formula	system	functional	remark	net Ir deposition per ALD cycle at 100 °C [atoms/nm²]	net Ir deposition per ALD cycle at 200 °C [atoms/nm²]	net Ir deposition per ALD cycle at 300 °C [atoms/nm²]	net Ir deposition per ALD cycle at 400 °C [atoms/nm²]
iridium thermal ALD on the Ir(111) surface by alternating Ir(CH2CHCH2)3 and CH3CH(CH3)OH pulses	doses: 10 Pa for 2 s then 100 Pa for 10 s, with 5 s purges	a mean-field microkinetic model on RPBE//rev-vdW-DF2 (worse than guessing on published processes)	this model missed its lab check; the precursor already loosens a ligand as it lands; the model has no sink for the precursor's carbon, so any that stays limits growth; no growth of Ir; that may be false, as this functional puts deposition too far uphill	0.00	0.00	0.00	0.00